Calculated properties

We ran DD-RSH-CAM with spin-orbit coupling on Ag<sub>3</sub>InF<sub>6</sub> (R-3, #148) and found that its computed DD-RSH-CAM E<sub>g</sub>(min. direct) − E<sub>g</sub>(fundamental) is 0.04 eV.
We ran r²SCAN on AgCr<sub>2</sub>F<sub>7</sub> (Imma, #74) and found that its net magnetization is 0.0 Bohr magnetons per atom.
We ran r²SCAN on red lead(210) (Pbam, #55) and found that its specific surface energy is 0.3 J m⁻².
We ran r²SCAN+rVV10 on La2PbSb3Se2 (C2/m) and found that its formation enthalpy is -1.2 eV/atom.
We ran LDA on Sr<sub>4</sub>PtBO<sub>3</sub>N (P4/nmm, #129) and found that its formation enthalpy is -2.3 eV/atom.
When ZrSiSb(001) (P4/nmm, #129) is calculated with the study of adsorption in HSE06 (starting from r²SCAN's structures), the HSE06-calculated hydrogen adsorption energy ΔE_H is -0.23 eV.
We ran HSE06 on KLaMgTeO<sub>6</sub> (I-4, #82) and found that its computed electronic band gap is 4.5 eV.
We ran r²SCAN on W<sub>3</sub>TeS<sub>5</sub> (P31m, #157) and found that its theoretical density is 7.61 g/cc, its E<sub>hull</sub> (compound itself excluded from the hull) is 38 meV/atom and its cohesive energy of the solid is 5.28 eV/atom.
We ran r²SCAN+rVV10 on CsB<sub>2</sub>C<sub>4</sub>N (C2/c, #15) and found that its theoretical density is 3.09 g/cc, its E<sub>hull</sub> (compound itself excluded from the hull) is -9 meV/atom and its cohesive energy of the solid is 6.62 eV/atom.
When Na4CuCl5 (C2/m) is calculated with DD-r²SCANH with spin-orbit coupling, the computed electronic band gap is 7.0 eV.
When MgTiO3 (Ibca) is calculated with r²SCAN, the net magnetization is 0.0 Bohr magnetons per atom.
We ran r²SCAN on TcSi<sub>15</sub>N<sub>32</sub> (R-3, #148) and found that its shear modulus is 339 GPa and its E is 765 GPa.
When PbVBO<sub>5</sub> (P3<sub>1</sub>21, #152) is calculated with HSE06, the computed electronic band gap is 3.8 eV.
When Bi3SbSe6 (Pmc21) is calculated with HSE06, the computed electronic band gap is 1.4 eV.
When Ba<sub>2</sub>AuO<sub>3</sub> (Immm, #71) is calculated with r²SCAN+rVV10, the theoretical density is 7.93 g/cc, the E<sub>hull</sub> (compound itself excluded from the hull) is 56 meV/atom, the cohesive energy of the solid is 4.90 eV/atom and the total DOS at the Fermi energy is 0.07 per eV per atom.
When LiInSn<sub>2</sub>Sb<sub>4</sub> (I-42m, #121) is calculated with r²SCAN+rVV10, the formation enthalpy is -0.1 eV/atom.